Computed values

crystal  case  method  remark  ionization energy [eV]
BiSbS3  freestanding sheet  HSE06@PBE  -  6.30
WMo2S4TeSe  freestanding sheet, -1.5% biaxial strain in its plane  PBE0@PBE  doubtful  5.71
Si4Ge2As3P3  freestanding sheet  DFT (PBEsol)  doubtful  5.54
ordered ZrS0.5Se1.5  freestanding sheet, on the lattice of Sn2SSe3  MS2  doubtful  6.01
ordered GaSe0.5S0.5  freestanding sheet  DFT (PBE)  doubtful  6.13
GeBi2Te4  freestanding sheet  r2SCAN meta-GGA  doubtful  5.35
ScSbS3  freestanding sheet  PBEsol+SOC  doubtful  5.48
AuAlSe2  freestanding sheet  rSCAN  doubtful  5.54
CuBr  sheet, on the lattice of CuI  DFT (PBE)  -  5.17
Bi2In2As3Br3  freestanding sheet  HSE06@PBE  doubtful  5.78
MoS2  freestanding sheet, +2.4% biaxial strain in its plane  BLYP  -  5.51
ordered Mo0.25W0.75Se1.5Te0.5  freestanding sheet, -1% uniaxial strain in its plane, at right angles to a shortest lattice vector  r2SCAN meta-GGA  doubtful  4.91
Sb2SeTe2  freestanding sheet, +0.5% biaxial strain in its plane  WC  doubtful  4.92
ordered Sn0.5Ge0.5Se  freestanding sheet, +4.5% biaxial strain in its plane  DFT-LDA  -  5.28
NiPtO4  freestanding sheet, +2% biaxial strain in its plane  DFT (PBEsol)  -  7.27
GeInSbTe4  freestanding sheet  DFT (PBEsol)  doubtful  4.97
ordered AlSe0.5S0.5  freestanding sheet  PBE+D3  -  6.02
GaS  freestanding sheet, +1.2% biaxial strain in its plane  r2SCAN+SOC  -  6.34
CrOBr  freestanding sheet, on the lattice of CrOCl  DFT (PBEsol)  -  5.08
SnGeS4  sheet, +2% uniaxial strain in its plane, at right angles to a shortest lattice vector  HSEsol  -  7.16
LiSbSe2  freestanding sheet, +2% biaxial strain in its plane  DFT-LDA  -  5.13
ZrPtS2Se2  sheet, +0.75% uniaxial strain in its plane, at right angles to a shortest lattice vector  revPBE  doubtful  5.28
MoSeTe  sheet, +0.75% biaxial strain in its plane  DFT (PBEsol)  doubtful  4.96
ordered InSe0.5S0.5  freestanding sheet, +3% biaxial strain in its plane  HSE06@PBE  doubtful  6.50
BiSbSeTe2  sheet  HSE06@PBE  doubtful  5.50
ordered MoTe1.5S0.5  freestanding sheet, +4.8% biaxial strain in its plane  optB88-vdW  doubtful  4.75
ordered Hf0.5Zr0.5S2  freestanding sheet, +2.4% uniaxial strain along a shortest lattice vector  DFT (PBE)  -  6.54
TiSnF8  sheet, +2% biaxial strain in its plane  LAK  -  11.28
Sc2SSeTe  freestanding sheet  DFT-LDA  -  5.78
PbO  freestanding sheet, +6% uniaxial strain in its plane, at right angles to a shortest lattice vector, other dimensions held  DFT (PBE)  -  4.38
WTe2  freestanding sheet, +3% biaxial strain in its plane  r2SCAN meta-GGA  -  5.02
TlI  sheet, +6% biaxial strain in its plane  r2SCAN+rVV10  -  5.85